First-principles data

## free-standing (101) slab of polar orthorhombic (Pca21) HfO2 with 8 cation layers, c as the polar axis, negative surface decorated with H⁺ and positive surface with OH⁻, 3 of each per 1×2 cell of area 73 Å²
LDA on r2SCAN+rVV10 geometries results
remark: not checked against measurements; sensitive to the arrangement of H
vacuum level (VL) offset of the +P face with respect to the −P face: 0.78 eV

## a free-standing (111) film of 2 cation layers cut from polar orthorhombic (Pca21) Hf0.5Zr0.5O2, polar axis c, Hf and Zr in alternate planes, with 4 H2O taken up on each face and 1 × (H⁺ taken off on the positive face and H⁺ added on the negative face) per 45 Å² cell
LDA on r2SCAN+rVV10 geometries results
remark: not checked against measurements; some molecules are loosely bound and turn easily; sensitive to the arrangement of H
vacuum level (VL) offset of the +P face with respect to the −P face: 0.99 eV

## a free-standing (001) film of 6 cation layers cut from polar orthorhombic (Pca21) ZrO2, polar axis c, with 4 H2O taken up on each face per 27 Å² cell, faces named by its polarization as cut
HSE06 on r2SCAN+rVV10 geometries results
remark: not checked against measurements; the film left that phase as it relaxed, and what it became depends on the search; some molecules are loosely bound and turn easily; sensitive to the arrangement of H
vacuum level (VL) offset of the +P face with respect to the −P face: -1.54 eV